DFT results

formula	space group	system	method	600 K Seebeck coefficient when doped to 1e+18 carriers per cubic centimeter [uV/K]	600 K Seebeck coefficient when doped to 1e+19 carriers per cubic centimeter [uV/K]	600 K Seebeck coefficient when doped to 1e+20 carriers per cubic centimeter [uV/K]	600 K Seebeck coefficient when doped to 1e+21 carriers per cubic centimeter [uV/K]
orthorhombic MoZnTeO₆	P2₁2₁2	conduction electrons	HSE06 + spin-orbit coupling	-731	-533	-336	-154
weberite Naples yellow	Ima2	valence-band holes	r2SCAN + spin-orbit coupling	778	580	382	186